Calculated properties

[r2SCAN] Mg4Nb2O9 in P63/m (remark: doubtful): hole mass (harmonic mean over directions) = 1.949 m_e
[r2SCAN] ErKS2 in P63/mmc: hole mass (harmonic mean over directions) = 0.702 m_e, largest spin moment on one atom = 2.915 μB
[HSE06] SrHOF in P63mc, +1.5% shear strain between [1-100] and [11-20] (remark: doubtful): hole mass (harmonic mean over directions) = 7.822 m_e
[PBEsol] Ga3Al2As5 in I-4m2: hole mass (harmonic mean over directions) = 0.139 m_e
[r²SCAN+D4] Cs2Se4U in I4/mmm: hole mass (harmonic mean over directions) = 0.665 m_e
[rev-vdW-DF2] Br4OW in I4, -1.5% biaxial strain in the (001) plane: hole mass (harmonic mean over directions) = 0.643 m_e, energy relative to the unstrained cell = 1.382 meV/atom, mean in-plane stress, positive in tension = -0.469 GPa
[r²SCAN+D4] In2SSe in P-6m2, +2% biaxial strain in the (0001) plane: hole mass (harmonic mean over directions) = 0.224 m_e, energy relative to the unstrained cell = 5.898 meV/atom, mean in-plane stress, positive in tension = 1.676 GPa
[SCAN] PbGe3O8 in C2/m, +1.6% uniaxial strain along [010], other dimensions held: hole mass (harmonic mean over directions) = 1.462 m_e